DFT results

[hybrid DFT (HSE06)] V_O–H complex with a single H in low-density a-InGaZnO4 (density 4.75 g/cm³), mean over sites, E_F = E_CBM, vs. ½O2 and ½H2 (remark: a learned potential made the glass; not checked against measurements; some of its traps are shallow in r2SCAN, and may ionise in a larger cell): formation energy (charge -1) = 3.96 eV
[rev-vdW-DF2] NH2 adsorbed on Ru(10-15) precovered with 8.9 O per nm², 1.35 nm² cell (remark: this method missed its lab check on clean surfaces; the layer rearranges into a higher form than its reference, and a lower one may exist; the search may have missed a lower arrangement of the layer): formation energy (against NH3(g) and H2(g)) = -0.77 eV, change in adsorption energy from the clean surface (positive if weaker) = 0.51 eV
[optB88-vdW//rev-vdW-DF2] cyclo[CH(O)CHCHCHCH] adsorbed on Rh(211) (remark: the same calculation in rev-vdW-DF2 missed its lab check): formation energy (against H2O(g), CH4(g) and H2(g)) = 4.47 eV
[optB88-vdW//rev-vdW-DF2] (CH3)3CN on the (110) surface of molybdenum precovered with 9.1 oxygen atoms per nm², periodic surface cell of 1.75 square nanometres (remark: the same calculation in rev-vdW-DF2 missed its lab check on clean surfaces): formation energy (against CH4(g), NH3(g) and H2(g)) = 0.93 eV